Computed values

Task: estimate the r2SCAN+rVV10 result for PdTi2Se6 (C2/m).
Answer: λ_dip (reflectance) 590 nm and reflectance at the dip minimum 36 %

Task: estimate the r2SCAN meta-GGA result for Y2Cu3Ga5 (Ibam).
Answer: λ_dip (reflectance) 620 nm and reflectance at the dip minimum 48 %

Q: What does r2SCAN meta-GGA give for NbV2Mn3 (P4/mmm)?
A: The λ_dip (reflectance) is 420 nm and the reflectance at the dip minimum is 51 %.

Q: What does r2SCAN meta-GGA give for Sr2MgPd4Ge3 (P-4m2)?
A: The λ_dip (reflectance) is 410 nm and the reflectance at the dip minimum is 34 %.

Q: What does r2SCAN meta-GGA give for Mg2RuZn (Imm2)?
A: The λ_dip (reflectance) is 510 nm and the reflectance at the dip minimum is 42 %.

Q: What does r2SCAN meta-GGA give for W2RhIr (Pmm2)?
A: The λ_dip (reflectance) is 610 nm and the reflectance at the dip minimum is 49 %.

Q: What does r2SCAN+rVV10 give for Ba2AuGaP (P21/m)?
A: The λ_dip (reflectance) is 610 nm and the reflectance at the dip minimum is 28 %.

Q: What does r2SCAN meta-GGA give for SrAuSi (P213)?
A: The λ_dip (reflectance) is 570 nm and the reflectance at the dip minimum is 41 %.

Q: What does r2SCAN+rVV10 give for SrRu4Bi12 (Im-3)?
A: The λ_dip (reflectance) is 460 nm and the reflectance at the dip minimum is 56 %.

Q: What does r2SCAN meta-GGA give for Mg3RhPd2In3 (P-62m)?
A: The λ_dip (reflectance) is 420 nm and the reflectance at the dip minimum is 46 %.

Q: What does r2SCAN meta-GGA give for ZrPtAuZn (F-43m)?
A: The λ_dip (reflectance) is 450 nm and the reflectance at the dip minimum is 35 %.

Q: What does r2SCAN meta-GGA give for Zr3AgO (Pm-3m)?
A: The λ_dip (reflectance) is 650 nm and the reflectance at the dip minimum is 52 %.

Task: estimate the r2SCAN meta-GGA result for CsCl-type ScIr.
Answer: λ_dip (reflectance) 400 nm and reflectance at the dip minimum 27 %

Task: estimate the r2SCAN meta-GGA result for In10GaSn4 (I4/m).
Answer: λ_dip (reflectance) 570 nm and reflectance at the dip minimum 63 %

Q: What does r2SCAN meta-GGA give for Ti10Sb7 (P-31m)?
A: The λ_dip (reflectance) is 400 nm and the reflectance at the dip minimum is 39 %.

Task: estimate the r2SCAN+rVV10 result for Ca3Sc2Bi4 (C2/m).
Answer: λ_dip (reflectance) 420 nm and reflectance at the dip minimum 40 %